Calculated properties

Calculations on gaseous Ge(MeCp)2 (name: bis(methylcyclopentadienyl)germanium) with binary-encounter-Bethe (BEB) theory on Hartree-Fock orbitals with an ωB97M-V threshold (remark: not checked against measurements) yield a k_ion (Maxwellian electrons, k_BT = 2 eV) of 1.8e-15 m³/s, a k_ion (Maxwellian electrons, k_BT = 3 eV) of 1e-14 m³/s, a k_ion (Maxwellian electrons, k_BT = 5 eV) of 5.3e-14 m³/s and a k_ion (Maxwellian electrons, k_BT = 10 eV) of 2.4e-13 m³/s.